{"formula": "Co2Rh4AsP2", "sg": "I4mm", "case": "compare: mixture", "xc": "BEEF-vdW against the same mixture", "ΔE vs. competing-phase mixture (BEEF-vdW) [meV atom⁻¹]": 46}
{"formula": "Li2PdSb", "sg": "F-43m", "case": "(331) surface", "xc": "r²SCAN+rVV10", "surface energy γ [J m⁻²]": 0.91}
{"formula": "Au deposited on Pd(100) at 290 K and 0.003 ML/s", "xc": "VASP (PBE)", "activation energy for terrace diffusion [eV]": 0.601, "energy barrier for descending a step [eV]": 0.497, "log10 of the number of islands per cm²": 12.63, "uncovered fraction of the seed surface after depositing 1 ML [%]": 3.18, "fraction of atoms exchanged into the seed layer [%]": 0.0}
{"formula": "Pd6Bi2As", "sg": "P-62m", "case": "(10-11) surface", "xc": "PET-MAD, on a structure that it relaxed and DFT didn't", "MLIP adsorption energy E_ads of H at the MLIP-relaxed geometry [eV]": -0.25, "MLIP adsorption energy E_ads of S at the MLIP-relaxed geometry [eV]": -0.69, "E_ads(H) − E_ads(S) (MLIP relaxation and energies) [eV]": 0.44}